| formula | symmetry | system | functional | remark | result |
|---|---|---|---|---|---|
| B4C | Cm | chlorine in an interstitial position | r²SCAN | the spin is unsure; a lower state may be missing; this charge state isn't settled | local magnetic moment on the Cl atom in charge state -2, within its PAW sphere 0.06 μB |
| rhombohedral BaTiO3 | R3m | chlorine in an interstitial position | r²SCAN | a lower state may be missing; the spin is unsure; this charge state isn't settled | local magnetic moment on the Cl atom in charge state +4, within its PAW sphere 0.11 μB |